Computed values

r2SCAN predicts that calcium magnesium cobalt germanide (CaMgCo2Ge2) (space group P-3m1, No. 164) has a (ρλ)_max (worst transport axis) of 124 ×10⁻¹⁶ Ω m².

r2SCAN gives Sc2ZnSi (space group P21/m) a (ρλ)_max (worst transport axis) of 21.5 ×10⁻¹⁶ Ω m² and a transport spin polarisation of 19 %.

r2SCAN gives intermetallic CaAgAu2Zn4 (space group R-3m, No. 166) a (ρλ)_max (worst transport axis) of 23.4 ×10⁻¹⁶ Ω m².

r2SCAN gives intermetallic HfPd5Al (space group P4/mmm, No. 123) a (ρλ)_max (worst transport axis) of 28.7 ×10⁻¹⁶ Ω m².

r2SCAN predicts that Ni13Pd2 (space group P-1) has a (ρλ)_max (worst transport axis) of 13.1 ×10⁻¹⁶ Ω m² and a transport spin polarisation of 74 %.

r2SCAN predicts that ruthenium niobium germanide (Ru2NbGe) (space group I4/mmm, No. 139) has a (ρλ)_max (worst transport axis) of 41.8 ×10⁻¹⁶ Ω m².

r2SCAN gives intermetallic BaCuAl6 (space group P4/mmm, No. 123) a (ρλ)_max (worst transport axis) of 37.7 ×10⁻¹⁶ Ω m².

r2SCAN gives intermetallic Zr2NbZn6 (space group P6/mmm, No. 191) a (ρλ)_max (worst transport axis) of 19.4 ×10⁻¹⁶ Ω m².